At the one-shot HSE06 on r²SCAN+rVV10 orbitals and geometries level, bulk body-centred tetragonal (P42/mnm) GaN (remark: not checked against measurements) shows an energy referenced to the bulk hexagonal wurtzite (P63mc) crystal of 104.0 meV per cation.